Simulation summary

r2SCAN gives tetragonal MgNi2Ga [P4/mmm] a L* value of 73, a redness (a*) of 1, a b* coordinate in CIELAB colour space of 8 and a CIE 1976 a,b chroma of 8. r2SCAN gives tetragonal CaAu3Ge [P4/nmm] a L* value of 83, a redness (a*) of 1, a b* coordinate in CIELAB colour space of 9 and a CIE 1976 a,b chroma of 9. r2SCAN gives Pt12Ga3Si [P4/mmm] a L* value of 84, a redness (a*) of 1, a b* coordinate in CIELAB colour space of -2 and a CIE 1976 a,b chroma of 2. r2SCAN gives orthorhombic SrIn6Sn [Cmmm] a L* value of 93, a redness (a*) of 1, a b* coordinate in CIELAB colour space of 0.00 and a CIE 1976 a,b chroma of 1. r2SCAN predicts that orthorhombic Y3Ni3Zn [Cmcm] has a L* value of 78, a redness (a*) of 0.00, a b* coordinate in CIELAB colour space of 0.00 and a CIE 1976 a,b chroma of 1. r2SCAN gives tetragonal V8Mn [I4/mmm] a L* value of 80, a redness (a*) of -1, a b* coordinate in CIELAB colour space of 3 and a CIE 1976 a,b chroma of 3. r2SCAN predicts that monoclinic Y2NiAg [P21/m] has a L* value of 80, a redness (a*) of 0.00, a b* coordinate in CIELAB colour space of 4 and a CIE 1976 a,b chroma of 4. r2SCAN predicts that Y3Ni4Ga2 [C2/m] has a L* value of 79, a redness (a*) of -1, a b* coordinate in CIELAB colour space of 3 and a CIE 1976 a,b chroma of 3. r2SCAN gives cubic Au7As [Fm-3m] a L* value of 85, a redness (a*) of 3, a b* coordinate in CIELAB colour space of 5 and a CIE 1976 a,b chroma of 6. r2SCAN gives Mg3Ga [P63/mmc] a L* value of 92, a redness (a*) of -1, a b* coordinate in CIELAB colour space of -2 and a CIE 1976 a,b chroma of 3. r2SCAN predicts that orthorhombic Y4GeCSb [Cmcm] has a L* value of 70, a redness (a*) of -2, a b* coordinate in CIELAB colour space of 2 and a CIE 1976 a,b chroma of 3. r2SCAN gives rhombohedral HfCu2Au2 [R-3m] a L* value of 73, a redness (a*) of 3, a b* coordinate in CIELAB colour space of -1 and a CIE 1976 a,b chroma of 3. r2SCAN gives orthorhombic ScZr2Ru2 [Cmcm] a L* value of 78, a redness (a*) of 0.00, a b* coordinate in CIELAB colour space of 4 and a CIE 1976 a,b chroma of 4. r2SCAN gives trigonal Mn4Fe2Ga3 [P-3m1] a L* value of 76, a redness (a*) of 1, a b* coordinate in CIELAB colour space of 3 and a CIE 1976 a,b chroma of 3. r2SCAN predicts that orthorhombic AgSn5 [Cmmm] has a L* value of 93, a redness (a*) of 0.00, a b* coordinate in CIELAB colour space of -1 and a CIE 1976 a,b chroma of 1. r2SCAN gives rhombohedral Ba2Mg17 [R-3m] a L* value of 91, a redness (a*) of 0.00, a b* coordinate in CIELAB colour space of 0.00 and a CIE 1976 a,b chroma of 0.00.